Calculated properties

## In4SbSe3 (I4/mmm), +1% biaxial strain in the (001) plane, other dimensions held
DFT (LDA) results
DOS within ~0.2 eV of E_F: 0.374 states/eV per atom

## RuZr2N (Immm)
DFT-PBEsol results
DOS within ~0.2 eV of E_F: 0.945 states/eV per atom
average v_F: 2.630 10⁵ m/s

## EuSe2 (europium diselenide) (Immm)
PBEsol+SOC results
DOS within ~0.2 eV of E_F: 1.049 states/eV per atom
largest local spin magnetic moment μ_spin: 6.242 μ_B
maximum absolute m_orb over all atomic sites: 0.636 μ_B
energy difference ΔE with respect to the P4/nmm phase: 127.0 meV per atom

## Fe1 Ni1 Pd2 (P4/mmm), under biaxial strain of +2% in the (001) plane
DFT (LDA) results
DOS within ~0.2 eV of E_F: 0.897 states/eV per atom
average v_F: 2.662 10⁵ m/s
spin polarization around the Fermi energy: -66.65 %
largest local spin magnetic moment μ_spin: 3.031 μ_B
magnetocrystalline anisotropy energy (MAE, easy axis positive): -0.073 meV per atom
magnetocrystalline anisotropy energy density (positive for an easy axis): -0.893 MJ/m³

## TiZrBi (P4/nmm), on the lattice of ScZrBi
LDA (VWN) results
DOS within ~0.2 eV of E_F: 1.468 states/eV per atom

## As1 C1 Hf2 (P63/mmc)
SCAN results
DOS within ~0.2 eV of E_F: 0.447 states/eV per atom

## Ir2 Ti1 (Cmcm)
MS1 results
DOS within ~0.2 eV of E_F: 0.963 states/eV per atom

## SbP (antimony phosphide) (C2/m), at 0.5 GPa
DFT-HSE06 results
DOS within ~0.2 eV of E_F: 0.168 states/eV per atom
average v_F: 14.16 10⁵ m/s

## Hf1 Se6 Ta1 Zr1 (P3m1), (0001) plane strained biaxially by +1%, remaining dimensions unchanged
r2SCAN+D3(BJ) results
DOS within ~0.2 eV of E_F: 0.311 states/eV per atom
E_strain: 2.219 meV per atom
mean biaxial stress (tension positive): 1.484 GPa

## Al1 Bi3 Ga3 P1 (Pmm2)
DFT (LDA) results
DOS within ~0.2 eV of E_F: 0.085 states/eV per atom

## F6 Pt1 Ru1 (P312)
DFT (LDA) results
DOS within ~0.2 eV of E_F: 0.592 states/eV per atom
largest local spin magnetic moment μ_spin: 0.109 μ_B

## Mg2ZnAl2 (P2/m)
TM results
remark: doubtful
DOS within ~0.2 eV of E_F: 0.396 states/eV per atom